Ga and Gd co-doped wurtzite AlN (16.7% and 16.7% of cation sites, respectively), zero stress, single Al32Ga8Gd8N48 SQS, monodomain state
functional: r²SCAN+rVV10
clamped-ion piezoelectric constant e33: -0.60 C/m²
internal-strain part of the piezoelectric constant e33: 2.09 C/m²
clamped-ion elastic constant C33: 407 GPa

reaction cyclo[CH(Si)CHCHCHCH]* → (Cp)* + Si* on Si-terminated CoSi2(111)
functional: rev-vdW-DF2
remark: not checked against measurements
reaction energy (each species adsorbed separately): 0.22 eV